Formula  System  Functional  Distance between the Ga and Cl atoms that become bonded in the reaction [Å]  Mayer bond order of the new Ga–Cl bond made by the reaction
intermediate species in the vapor-phase ligand exchange of NiCl<sub>2</sub> with Ga(CH<sub>3</sub>)<sub>3</sub> producing Ni(CH<sub>3</sub>)Cl and Ga(CH<sub>3</sub>)<sub>2</sub>Cl  triplet PES, product bonds already made and reactant bonds still in place  ωB97X-D3(BJ)  2.41  0.42
the product complex of the gas-phase ligand exchange NbCl5 + Ga(CH3)3 → Nb(CH3)Cl4 + Ga(CH3)2Cl  singlet  ωB97X-D3(BJ)  2.36  0.51